First-principles data

crystal, symmetry, case, functional, remark, result
UIr2, Fd-3m, -, PET-OMat-S (machine-learned potential), -, lowest Γ-point phonon frequency excluding acoustic modes (imaginary reported as negative) 16.70 cm^-1
Mg7NiO8, "P4/mmm, tetragonal", -, rigid-ion Morse (force field), -, lowest Γ-point phonon frequency excluding acoustic modes (imaginary reported as negative) 160.7 cm^-1
rubidium hydroselenide, "P21/m, monoclinic", -, DFT (PBEsol), -, lowest Γ-point phonon frequency excluding acoustic modes (imaginary reported as negative) 24.90 cm^-1; mean electronic dielectric constant ε∞ 3.204; static refractive index n(0) averaged over directions 1.790
Zr4TaN4, "I4/m, tetragonal", -, PET-OMat-S (machine-learned potential), -, lowest Γ-point phonon frequency excluding acoustic modes (imaginary reported as negative) 117.3 cm^-1
Ba2CoNiSb2, "P-6m2, hexagonal", -, DFT (PBEsol), -, lowest Γ-point phonon frequency excluding acoustic modes (imaginary reported as negative) 58.45 cm^-1
Gd4PtHg2Ga, "Pmmm, orthorhombic", -0.75% uniaxial strain along [010], SevenNet-l3i5 (machine-learned potential), -, lowest Γ-point phonon frequency excluding acoustic modes (imaginary reported as negative) 13.43 cm^-1
BaBe2CdB2O6F2, "P-3, trigonal", -, PET-OMat-S (machine-learned potential), -, lowest Γ-point phonon frequency excluding acoustic modes (imaginary reported as negative) 76.88 cm^-1
Sr2Lu2O5, "P4/mmm, tetragonal", -, SOGGA, -, lowest Γ-point phonon frequency excluding acoustic modes (imaginary reported as negative) -82.69 cm^-1
Ba4TaNbO9, "P3c1, trigonal", -, MACE-MPA-0 (machine-learned potential), -, lowest Γ-point phonon frequency excluding acoustic modes (imaginary reported as negative) 32.09 cm^-1
BaMoS3, Pm-3m, -, HSE12, -, lowest Γ-point phonon frequency excluding acoustic modes (imaginary reported as negative) 70.47 cm^-1
CuN2, "R-3m, rhombohedral", on the lattice of CuO2, rev-vdW-DF2, -, lowest Γ-point phonon frequency excluding acoustic modes (imaginary reported as negative) 391.0 cm^-1
Co3Pt2PdNi2, "Pmmm, orthorhombic", -, SevenNet-0 (machine-learned potential), -, lowest Γ-point phonon frequency excluding acoustic modes (imaginary reported as negative) 78.43 cm^-1
TaRuFeTl, F-43m, -, HISS, -, lowest Γ-point phonon frequency excluding acoustic modes (imaginary reported as negative) 142.1 cm^-1
BaRhO6Cl, "P312, trigonal", -, MACE-MPA-0 (machine-learned potential), -, lowest Γ-point phonon frequency excluding acoustic modes (imaginary reported as negative) -120.8 cm^-1
Mo2NbGe2, "P4/mbm, tetragonal", -, SevenNet-l3i5 (machine-learned potential), -, lowest Γ-point phonon frequency excluding acoustic modes (imaginary reported as negative) 34.99 cm^-1
Sr3NiBi2O9, "P-3m1, trigonal", -, SevenNet-0 (machine-learned potential), -, lowest Γ-point phonon frequency excluding acoustic modes (imaginary reported as negative) -154.1 cm^-1
KAu2PSe4, "I222, orthorhombic", -, DFT (PBEsol), -, lowest Γ-point phonon frequency excluding acoustic modes (imaginary reported as negative) 15.53 cm^-1
C4H6N4O4, R-3, -, rVV10, -, lowest Γ-point phonon frequency excluding acoustic modes (imaginary reported as negative) 47.78 cm^-1
YScAl4, Pmma, -, SevenNet-l3i5 (machine-learned potential), -, lowest Γ-point phonon frequency excluding acoustic modes (imaginary reported as negative) 109.2 cm^-1
Sc4RhCu3, "P4/mmm, tetragonal", -, DFT (PBEsol), -, lowest Γ-point phonon frequency excluding acoustic modes (imaginary reported as negative) 76.22 cm^-1
tetragonal CHN, "I4mm, tetragonal", at 1.5 GPa, DFT-LDA, -, lowest Γ-point phonon frequency excluding acoustic modes (imaginary reported as negative) 299.1 cm^-1
AgAu2Pb, Cmc21, -, DFT (PBEsol), -, lowest Γ-point phonon frequency excluding acoustic modes (imaginary reported as negative) 31.58 cm^-1
Cs2AgCoCl6, "P-3m1, trigonal", -, DFT (PBEsol), -, lowest Γ-point phonon frequency excluding acoustic modes (imaginary reported as negative) 42.34 cm^-1
Cs2InH5, "P4/mmm, tetragonal", -, vdW-DF3-opt1, -, lowest Γ-point phonon frequency excluding acoustic modes (imaginary reported as negative) 43.67 cm^-1
C28H20N2O4, "C2/c, monoclinic", at 3 GPa, rVV10, -, lowest Γ-point phonon frequency excluding acoustic modes (imaginary reported as negative) 46.19 cm^-1
Sb4N6S, "Pnnm, orthorhombic", -, SevenNet-0 (machine-learned potential), -, lowest Γ-point phonon frequency excluding acoustic modes (imaginary reported as negative) -68.45 cm^-1
Sc6PtS2, "P-62m, hexagonal", -, PET-OMAD-S (machine-learned potential), -, lowest Γ-point phonon frequency excluding acoustic modes (imaginary reported as negative) 77.19 cm^-1
Ti3Cu, "Pm-3m, cubic", -, vdW-DF-cx, -, lowest Γ-point phonon frequency excluding acoustic modes (imaginary reported as negative) 148.4 cm^-1
C30H32N2O2, "P-1, triclinic", at 4 GPa, PET-MAD-S 1.6+D3(BJ) (machine-learned potential), -, lowest Γ-point phonon frequency excluding acoustic modes (imaginary reported as negative) 58.17 cm^-1
ordered MgMnS1.5Se0.5, "R3m, rhombohedral", -, PET-OMat-S (machine-learned potential), not the ground state, lowest Γ-point phonon frequency excluding acoustic modes (imaginary reported as negative) 41.83 cm^-1
kotulskite (palladium monotelluride), "P63/mmc, hexagonal", +1.5% shear strain between [1-100] and [0001], DFT (PBEsol), -, lowest Γ-point phonon frequency excluding acoustic modes (imaginary reported as negative) 77.51 cm^-1
C8O4Te2, "Pnnm, orthorhombic", +3% biaxial strain in the (001) plane, r2SCAN+D3(BJ), -, lowest Γ-point phonon frequency excluding acoustic modes (imaginary reported as negative) 20.21 cm^-1